According to r2SCAN+rVV10, initially clean rutile SnO2(110) with 4.7 O atoms per nm² each replaced by 2 Br atoms (1.29 nm² cell) (remark: from a provisional projection; sensitive to the slab's thickness) has a mean Br-Sn ICOHP (added Br bonded to 2 Sn) of -3.63 eV and a mean Br-Sn bond order ICOBI (added Br bonded to 2 Sn) of 0.50.